Computed values

1. Hf(NMe2)4 adsorbed on bare WC(0001), ending in W, coverage 1.14 per nm², intact: r2SCAN+rVV10 (remark: at best metastable, as a reacted form is lower in r2SCAN+rVV10) shortest bond from adsorbate N to surface W 2.34 Å, largest change in Hf-N bond length on adsorption 0.107 Å, largest change in C-H bond length on adsorption 0.019 Å, largest change in C-N bond length on adsorption 0.018 Å